According to transition-state theory on r2SCAN on r2SCAN+rVV10 geometries, one N2 molecule in ZrSiO₄ glass (remark: not checked against measurements; a learned potential made the glass; uncertain by an order of magnitude or more; a real film may be far more permeable; in some cells what the saddle joins is unconfirmed, or the barrier is only a lower bound for its path) has a log10 of the permeability in mol/(m s Pa) (dilute gas, 25 °C, median over 5 cells) of -58.9, a log10 of the permeability in mol/(m s Pa) (dilute gas, 200 °C, median over 5 cells) of -43.0, a log10 of the permeability in mol/(m s Pa) (dilute gas, 400 °C, median over 5 cells) of -34.9 and a log10 of the permeability in mol/(m s Pa) (dilute gas, 900 °C, median over 5 cells) of -26.5.